DFT results

triclinic CrIn2ZnO6 (P1)
functional: r2SCAN+U
rms displacement along one axis at 0 K (Zn): 0.043 Å
rms displacement along one axis at 0 K (In): 0.033 Å
rms displacement along one axis at 0 K (Cr): 0.037 Å
rms displacement along one axis at 0 K (O): 0.054 Å

AgMg2GaTe4 (I-42m)
functional: r2SCAN+rVV10
rms displacement along one axis at 0 K (Ag): 0.054 Å
rms displacement along one axis at 0 K (Mg): 0.064 Å
rms displacement along one axis at 0 K (Ga): 0.047 Å
rms displacement along one axis at 0 K (Te): 0.043 Å

tetragonal BeP2 (beryllium diphosphide) (P41212)
functional: DFT (r2SCAN)
rms displacement along one axis at 0 K (Be): 0.064 Å
rms displacement along one axis at 0 K (P): 0.046 Å

cubic Mg4B6O12Se (I-43m)
functional: DFT (r2SCAN)
rms displacement along one axis at 0 K (Mg): 0.052 Å
rms displacement along one axis at 0 K (B): 0.049 Å
rms displacement along one axis at 0 K (O): 0.051 Å
rms displacement along one axis at 0 K (Se): 0.041 Å

monoclinic Mn5CoO12 (C2/m)
functional: r2SCAN+U+rVV10
rms displacement along one axis at 0 K (Co): 0.035 Å
rms displacement along one axis at 0 K (Mn): 0.036 Å
rms displacement along one axis at 0 K (O): 0.050 Å

rhombohedral SrCo3C4O12 (R3)
functional: r2SCAN+U
rms displacement along one axis at 0 K (Sr): 0.043 Å
rms displacement along one axis at 0 K (Co): 0.043 Å
rms displacement along one axis at 0 K (C): 0.051 Å
rms displacement along one axis at 0 K (O): 0.062 Å

GdO2 (C2/m)
functional: DFT (r2SCAN)
rms displacement along one axis at 0 K (Gd): 0.030 Å
rms displacement along one axis at 0 K (O): 0.056 Å

hexagonal SnMn3
functional: DFT (r2SCAN)
rms displacement along one axis at 0 K (Mn): 0.046 Å
rms displacement along one axis at 0 K (Sn): 0.036 Å

trigonal Al2CaSi2 (P-3m1)
functional: DFT (r2SCAN)
rms displacement along one axis at 0 K (Ca): 0.053 Å
rms displacement along one axis at 0 K (Al): 0.054 Å
rms displacement along one axis at 0 K (Si): 0.051 Å

rhombohedral TlKO2 (R-3m)
functional: DFT (r2SCAN)
rms displacement along one axis at 0 K (K): 0.056 Å
rms displacement along one axis at 0 K (Tl): 0.031 Å
rms displacement along one axis at 0 K (O): 0.060 Å

cubic Rh2ZnTe4 (Fd-3m)
functional: r2SCAN+rVV10
rms displacement along one axis at 0 K (Zn): 0.048 Å
rms displacement along one axis at 0 K (Rh): 0.034 Å
rms displacement along one axis at 0 K (Te): 0.034 Å

BaTe (Pm-3m)
functional: r2SCAN+rVV10
rms displacement along one axis at 0 K (Ba): 0.046 Å
rms displacement along one axis at 0 K (Te): 0.043 Å

hexagonal InFeLa3S7 (P63)
functional: DFT (r2SCAN)
rms displacement along one axis at 0 K (La): 0.039 Å
rms displacement along one axis at 0 K (Fe): 0.053 Å
rms displacement along one axis at 0 K (In): 0.041 Å
rms displacement along one axis at 0 K (S): 0.054 Å

trigonal ordered AgIn0.5Al0.5O2 (P-3m1)
functional: DFT (r2SCAN)
rms displacement along one axis at 0 K (Ag): 0.041 Å
rms displacement along one axis at 0 K (In): 0.033 Å
rms displacement along one axis at 0 K (Al): 0.047 Å
rms displacement along one axis at 0 K (O): 0.053 Å

rhombohedral ordered CaSn0.75Ge0.25N2 (R-3m)
functional: DFT (r2SCAN)
rms displacement along one axis at 0 K (Ca): 0.044 Å
rms displacement along one axis at 0 K (Sn): 0.030 Å
rms displacement along one axis at 0 K (Ge): 0.041 Å
rms displacement along one axis at 0 K (N): 0.054 Å

Cs5CdNi4F15 (P63/mmc)
functional: r2SCAN+U
rms displacement along one axis at 0 K (Cs): 0.045 Å
rms displacement along one axis at 0 K (Cd): 0.037 Å
rms displacement along one axis at 0 K (Ni): 0.042 Å
rms displacement along one axis at 0 K (F): 0.066 Å

monoclinic PtMgBi2O6 (P21/c)
functional: DFT (r2SCAN)
rms displacement along one axis at 0 K (Bi): 0.031 Å
rms displacement along one axis at 0 K (Mg): 0.050 Å
rms displacement along one axis at 0 K (Pt): 0.025 Å
rms displacement along one axis at 0 K (O): 0.056 Å

Heusler Ru2MnGa (Fm-3m)
functional: DFT (r2SCAN)
rms displacement along one axis at 0 K (Ru): 0.032 Å
rms displacement along one axis at 0 K (Mn): 0.037 Å
rms displacement along one axis at 0 K (Ga): 0.037 Å

monoclinic MoTiZrO6 (Pc)
functional: r2SCAN+U
rms displacement along one axis at 0 K (Zr): 0.035 Å
rms displacement along one axis at 0 K (Ti): 0.040 Å
rms displacement along one axis at 0 K (Mo): 0.031 Å
rms displacement along one axis at 0 K (O): 0.055 Å

Pt2Mo-type Ni2V
functional: DFT (r2SCAN)
rms displacement along one axis at 0 K (V): 0.041 Å
rms displacement along one axis at 0 K (Ni): 0.039 Å

monoclinic ordered Ba0.5Sr0.25Ca0.25O (P2/m)
functional: DFT (r2SCAN)
rms displacement along one axis at 0 K (Ba): 0.038 Å
rms displacement along one axis at 0 K (Sr): 0.039 Å
rms displacement along one axis at 0 K (Ca): 0.053 Å
rms displacement along one axis at 0 K (O): 0.067 Å

tetragonal Cu2AgSbS4 (I-42m)
functional: DFT (r2SCAN)
rms displacement along one axis at 0 K (Ag): 0.054 Å
rms displacement along one axis at 0 K (Cu): 0.056 Å
rms displacement along one axis at 0 K (Sb): 0.038 Å
rms displacement along one axis at 0 K (S): 0.054 Å

InMoSbO6 (P42nm)
functional: DFT (r2SCAN)
rms displacement along one axis at 0 K (In): 0.032 Å
rms displacement along one axis at 0 K (Mo): 0.030 Å
rms displacement along one axis at 0 K (Sb): 0.028 Å
rms displacement along one axis at 0 K (O): 0.054 Å

tetragonal KBrF4 (potassium tetrafluoridobromate(III)) (I4/mcm)
functional: DFT (r2SCAN)
rms displacement along one axis at 0 K (K): 0.064 Å
rms displacement along one axis at 0 K (Br): 0.047 Å
rms displacement along one axis at 0 K (F): 0.078 Å

MnIn2AlS6 (C2/c)
functional: DFT (r2SCAN)
rms displacement along one axis at 0 K (Mn): 0.047 Å
rms displacement along one axis at 0 K (In): 0.041 Å
rms displacement along one axis at 0 K (Al): 0.054 Å
rms displacement along one axis at 0 K (S): 0.055 Å

orthorhombic Ga2Ru (Fddd)
functional: DFT (r2SCAN)
rms displacement along one axis at 0 K (Ru): 0.032 Å
rms displacement along one axis at 0 K (Ga): 0.039 Å

cubic AlTi3C4 (Pm-3m)
functional: DFT (r2SCAN)
rms displacement along one axis at 0 K (Ti): 0.037 Å
rms displacement along one axis at 0 K (Al): 0.049 Å
rms displacement along one axis at 0 K (C): 0.052 Å

hexagonal In4Pt4Y (P63/mmc)
functional: DFT (r2SCAN)
rms displacement along one axis at 0 K (Y): 0.037 Å
rms displacement along one axis at 0 K (Pt): 0.033 Å
rms displacement along one axis at 0 K (In): 0.037 Å

BaGe2F6 (C2/c)
functional: DFT (r2SCAN)
rms displacement along one axis at 0 K (Ba): 0.041 Å
rms displacement along one axis at 0 K (Ge): 0.051 Å
rms displacement along one axis at 0 K (F): 0.075 Å

rhombohedral Al2MgSe2S2 (R-3m)
functional: r2SCAN+rVV10
rms displacement along one axis at 0 K (Mg): 0.060 Å
rms displacement along one axis at 0 K (Al): 0.052 Å
rms displacement along one axis at 0 K (Se): 0.043 Å
rms displacement along one axis at 0 K (S): 0.053 Å

rhombohedral CrGeTe3 (chromium germanium tritelluride) (R-3)
functional: r2SCAN+rVV10
rms displacement along one axis at 0 K (Cr): 0.045 Å
rms displacement along one axis at 0 K (Ge): 0.043 Å
rms displacement along one axis at 0 K (Te): 0.039 Å

tetragonal Al2MnTe4 (I-42m)
functional: r2SCAN+rVV10
rms displacement along one axis at 0 K (Mn): 0.052 Å
rms displacement along one axis at 0 K (Al): 0.055 Å
rms displacement along one axis at 0 K (Te): 0.042 Å